F-43m BeS(110) on Fm-3m GeTe(110) / r²SCAN+rVV10 with HSE06 band edges / ΔEv (BeS relative to GeTe): -2.55 eV / ΔEc (BeS relative to GeTe): 1.25 eV
Y2O3(110)/rhombohedral GeTe(11-20) interface / r²SCAN+rVV10 with HSE06 band edges / ΔEv (Y2O3 relative to GeTe): -3.34 eV / ΔEc (Y2O3 relative to GeTe): 1.63 eV
cubic CdSe(110)/Lu2SiO5(10-1) interface / r²SCAN+rVV10 with HSE06 band edges / ΔEv (CdSe relative to Lu2SiO5): 1.97 eV / ΔEc (CdSe relative to Lu2SiO5): -3.16 eV
AlInAs2(112) [zincblende (110)]/CuInSe2(110) interface, coincidence cell 2 / r²SCAN+rVV10 (remark: not checked against measurements) / ΔEv (AlInAs2 relative to CuInSe2): -0.24 eV / ΔEc (AlInAs2 relative to CuInSe2): 0.88 eV
CuAlS2(101)/LaLuO3(100) interface / r²SCAN+rVV10 with HSE06 band edges / ΔEv (CuAlS2 relative to LaLuO3): 2.36 eV / ΔEc (CuAlS2 relative to LaLuO3): -1.06 eV
cubic C(100)/tetragonal ZrO2(001) interface / r²SCAN+rVV10 with HSE06 band edges / ΔEv (C relative to ZrO2): 3.77 eV / ΔEc (C relative to ZrO2): 3.38 eV
F-43m BeTe(110) on I-42d CuInSe2(110) / HSE06 hybrid DFT / ΔEv (BeTe relative to CuInSe2): 0.10 eV
InGaP2(001) [zincblende (100)]/AlAs(100) interface, coincidence cell 2 / r²SCAN+rVV10 with HSE06 band edges (remark: not checked against measurements) / ΔEv (InGaP2 relative to AlAs): 0.20 eV / ΔEc (InGaP2 relative to AlAs): 0.00 eV
AlF3(11-20)/Bi2Se3O10(110) interface / r²SCAN+rVV10 with HSE06 band edges / ΔEv (AlF3 relative to Bi2Se3O10): -3.47 eV
BaSi2O5(100)/GeSe(100) interface / r²SCAN+rVV10 with HSE06 band edges / ΔEv (BaSi2O5 relative to GeSe): -1.96 eV / ΔEc (BaSi2O5 relative to GeSe): 3.39 eV
tetragonal PbTiO3(100)/FeP2(101) interface / r²SCAN+rVV10 with HSE06 band edges / ΔEv (PbTiO3 relative to FeP2): -1.13 eV / ΔEc (PbTiO3 relative to FeP2): 0.11 eV
InGaP2(100) [zincblende (110)]/AlInAs2(112) [zincblende (110)] interface, coincidence cell 3 / r²SCAN+rVV10 with dielectric-dependent hybrid r²SCAN band edges (remark: not checked against measurements) / ΔEv (InGaP2 relative to AlInAs2): -0.19 eV / ΔEc (InGaP2 relative to AlInAs2): 0.12 eV
CuBr(110)/InP(110) interface / r²SCAN+rVV10 (remark: not checked against measurements) / ΔEv (CuBr relative to InP): 0.67 eV / ΔEc (CuBr relative to InP): 0.49 eV
CdTe(110)/Au2O3(110) interface / r²SCAN+rVV10 with HSE06 band edges / ΔEv (CdTe relative to Au2O3): 0.83 eV / ΔEc (CdTe relative to Au2O3): -0.38 eV
CaMg2As2(10-11)/AlInP2(100) [zincblende (110)] interface / r²SCAN+rVV10 with HSE06 band edges / ΔEv (CaMg2As2 relative to AlInP2): 0.52 eV / ΔEc (CaMg2As2 relative to AlInP2): 0.18 eV
Sr2Ta2O7(010)/Sr2NBr(10-14) interface / r²SCAN+rVV10 with HSE06 band edges / ΔEv (Sr2Ta2O7 relative to Sr2NBr): -3.57 eV / ΔEc (Sr2Ta2O7 relative to Sr2NBr): -2.09 eV
CdGeAs2(110)/AgAlSe2(110) interface, coincidence cell 3 / r²SCAN+rVV10 with dielectric-dependent hybrid r²SCAN band edges (remark: this method missed its lab check) / ΔEv (CdGeAs2 relative to AgAlSe2): 1.29 eV / ΔEc (CdGeAs2 relative to AgAlSe2): -1.03 eV
Sb2TeSe2(0001)/cubic C(110) interface / r²SCAN+rVV10 with HSE06 band edges / ΔEv (Sb2TeSe2 relative to C): 1.12 eV / ΔEc (Sb2TeSe2 relative to C): -3.68 eV
P63mc CdS(10-10) on R-3 CrGeTe3(0001) / r²SCAN+rVV10 with HSE06 band edges / ΔEv (CdS relative to CrGeTe3): -0.84 eV
cubic ZnS(100)/AlP(100) interface, coincidence cell 2 / r²SCAN+rVV10 / ΔEv (ZnS relative to AlP): -0.07 eV
ZnGeP2(100)/MoO3(100) interface / r²SCAN+rVV10 with HSE06 band edges / ΔEv (ZnGeP2 relative to MoO3): 2.63 eV / ΔEc (ZnGeP2 relative to MoO3): 1.29 eV
CuGaTe2(110)/cubic CdS(110) interface / r²SCAN+rVV10 with HSE06 band edges / ΔEv (CuGaTe2 relative to CdS): 1.63 eV
GaAs(110)/CaSnF6(01-12) interface / r²SCAN+rVV10 with HSE06 band edges / ΔEv (GaAs relative to CaSnF6): 6.53 eV / ΔEc (GaAs relative to CaSnF6): -0.13 eV
CuNbO3(110)/BaS(100) interface / r²SCAN+rVV10 with HSE06 band edges / ΔEv (CuNbO3 relative to BaS): 0.33 eV / ΔEc (CuNbO3 relative to BaS): -0.50 eV